Simulation summary

compound  system  theory  remark  ΔE_B(Zr 3d) referenced to the average line position inside the a-ZrO2 layer without the defect [eV]  initial-state term of the Zr 3d XPS chemical shift, measured from the mean peak position within the amorphous ZrO2 layer of the model without the defect [eV]  core-hole relaxation contribution to the Zr 3d chemical shift vs. the defect-free a-ZrO2 interior average [eV]
ZrO2 on Al2O3 (both amorphous)  Zr atom (bonded to 6 O at 2.04 to 2.31 Å; 2.5 Å from the defect's centre; 4.1 Å into the amorphous ZrO2 from the interface) at an O vacancy (charge +2; 5.6 Å into the amorphous ZrO2 from the interface) in a stack  PBEsol ΔSCF on HSE06 geometries  atoms' shifts narrowly missed their lab check; one small model of the interface; includes a wider rearrangement of the stack  0.45  0.43  0.02